Simulation summary

## (110) Pt3 Ru1 Y4 surface in P4/mmm, t_film = 9.7 Å
DFT (PBEsol) results
work function: 3.44 eV

## Fe4Pt3Ni in P4/mmm, (110) surface, 9.4 Å film
HSE06 hybrid DFT results
work function: 4.64 eV

## Y2Fe3Al in P63/mmc, (10-10) surface, 13.4 Å film
DFT-LDA results
work function: 2.50 eV

## (110) Cu1 Mg2 Ni1 surface in Fm-3m, t_film = 6.5 Å
optPBE-vdW results
work function: 4.13 eV

## (001) Sc1 Si1 surface in Pnma, t_film = 5.3 Å
TASK results
work function: 3.29 eV

## (010) Au1 Cu1 Ni3 Sn2 surface in Cm, t_film = 9.8 Å
r2SCAN meta-GGA results
work function: 4.62 eV

## Al3 Mn4, (001)-oriented film, ~10 Å thick ({100} of the parent cubic lattice), outermost Al replaced by In
DFT (PBEsol) results
work function: 4.43 eV

## (110) Np1 Sb2 surface in Cmce, t_film = 4.3 Å
r2SCAN meta-GGA results
work function: 4.12 eV

## (110) La1 Pd1 Ru1 Y1 surface in F-43m, t_film = 9.9 Å
HSE06 hybrid DFT results
work function: 3.21 eV

## (100) C1 Mn2 Sc2 Si2 surface in I4/mmm, t_film = 3.8 Å
r2SCAN+rVV10 results
work function: 3.66 eV

## (100) Ta2 Ti1 W8 surface in C2/m, t_film = 15.6 Å
DFT-LDA results
work function: 4.30 eV

## Ca4PtAu, (001) film, about 11 Å thick (on the ordered crystal's own axes), with Sr for the outermost Ca
r2SCAN meta-GGA results
work function: 2.71 eV

## Ta3Mn in P4/mmm, (110) surface, 8.8 Å film
HISS+SOC results
work function: 4.89 eV

## In1 Y2 Zn1, (110)-oriented film, around 10 angstroms thick, outermost indium swapped out for lead
DFT-LDA results
work function: 3.25 eV

## (100) Al3 Ti2 Zn1 surface in Cmmm, t_film = 7.7 Å
HSE12s results
work function: 4.19 eV

## (110) rock-salt NpSe surface, t_film = 8.0 Å
r2SCAN meta-GGA results
work function: 2.86 eV